At the HSE06 hybrid DFT level, Ga substituting for Zn (GaZn) (9-fold site) in Y3Zn4Al7 (space group C2/m, #12) (sublattice concentration 1/12) shows a ΔE_sub of -0.17 eV.
According to EAM (force field), TaW3Mo8 (space group Immm) has a lowest zone-center optical phonon frequency (negative if imaginary) of 125.0 cm⁻¹.
At the vdW-DF-cx level, the (0 1 0) surface of Mg2La3Au3Sn (space group Amm2, #38) (19.6-Å-thick slab) shows an E_vac − E_F of 2.40 eV.
At the AM05 level, Cd substituting for Mg in Mg2Rh (space group I4/mcm) (1 in 16) shows a DOS within ~0.4 eV of E_F of 0.426 states/eV per atom.
According to SevenNet-l3i5 (machine-learned potential), SrScCuTe3 (space group Cmcm) (remark: without LO-TO splitting) has a highest optical phonon frequency at Γ of 201 cm⁻¹.
According to DFT (PBEsol), a neutral Te antisite on the Sn site (TeSn) in SnSTe (space group I4_1md, #109) (cell size N_atoms = 24) (remark: doubtful: this method may have relaxed the cell to another structure than the given one) has a DOS within ~0.4 eV of E_F of 0.358 states/eV per atom.
According to WC, TiMo3 (space group Cmmm, #65) has a calculated energy band gap of 0.00 eV.
According to rVV10, a 2D sheet of SiSe (silicon monoselenide) (space group Cmc2_1, #36) (1 layer thick) has a calculated smallest direct gap of 0.761 eV.
According to DFT-LDA, the (10-10) surface of ZrNi3Ge2 (space group P6_3/mmc, #194) (3.4-Å-thick slab) has an E_vac − E_F of 4.61 eV.
According to PBEsol+SOC, the (001) surface of NdP5 (space group P21/m) (5.2 Å film) (remark: doubtful: the result may owe much to the strain of another method's geometry) has an E_vac − E_F of 4.38 eV.
At the r²SCAN+D3(BJ) level, a 2D sheet of CuS2C2O6F6 (space group P-1, #2) (number of layers: 2) shows a valence band maximum below the vacuum level of 6.91 eV.
At the WC level, Cd substituting for Si (CdSi) in Nb3Si2 (space group P4/mbm, #127) (sublattice concentration 1/12) shows a DOS within ~0.4 eV of E_F of 0.558 states/eV per atom.
At the r2SCAN meta-GGA level, the (110) surface of RuPt (space group P4/nmm) (5.7 Å film) shows an E_vac − E_F of 5.19 eV.
According to DFT (PBEsol), the (11-20) surface of MgCuP (space group P6_3mc, #186) (5.9-Å-thick slab) (remark: doubtful: the cells may differ in a second way, such as a distortion that only some of them made, so their differences needn't come from the stated change) has an electron affinity χ of 3.59 eV.
Measurements on SnO2 (P42/mnm) find an ionisation energy of 8.6 eV. According to HSE12, the (101) surface of rutile SnO2 (space group P42/mnm) (5.3 Å film) has a valence band maximum below the vacuum level of 8.76 eV.
According to DFT (PBEsol), NiCuAl3 (space group P3m1, #156) has a DOS within ~0.4 eV of E_F of 0.205 states/eV per atom.
At the r²SCAN+D3(BJ) level, ScTe3 (space group P2_1/m, #11) (remark: doubtful) shows a DOS within ~0.4 eV of E_F of 0.241 states/eV per atom.
At the r²SCAN+D3(BJ)-ATM+SOC level, a sheet of ScBr2I (space group C2/m) (1 layer) (remark: doubtful: it includes the strain energy of another functional's geometry) shows a ΔH_f of -1.96 eV atom⁻¹.
At the r2SCAN meta-GGA level, a neutral In vacancy (12-fold site) in Y3PdIn5 (space group P31m) (27-atom cell, from the pure elements) shows a formation energy E_f of 1.75 eV.
According to r2SCAN meta-GGA, V8Ni (space group I4/mmm, #139) has a bulk modulus B of 200 GPa.
According to PET-MAD-S 1.6 (machine-learned potential), a neutral As vacancy (VAs) (site 2 of 2) in Al3N2As (space group P3m1, #156) (48-atom host supercell, chemical potentials taken from the elemental phases) has a formation energy E_f of -0.13 eV.
According to r²SCAN+SOC, the (0 0 1) surface of LaRh4Sn6 (space group I-42m, #121) (14.4-Å-thick slab) (remark: doubtful: it includes the strain energy of another functional's geometry) has a surface energy per unit area of 1.06 J/m².
According to MACE-MPA-0 (machine-learned potential), a neutral Ta antisite on the Mg site (TaMg) in MgTaIr2 (space group P4/mmm, #123) (32-atom host supercell, chemical potentials taken from the elemental phases) has a formation energy E_f of -0.10 eV.
At the DFT (PBEsol) level, the (1 0 0) surface of ordered Zr0.75Ti0.25N (space group I4/mmm, #139) (11.2-Å-thick slab) shows a surface energy per unit area of 1.54 J/m².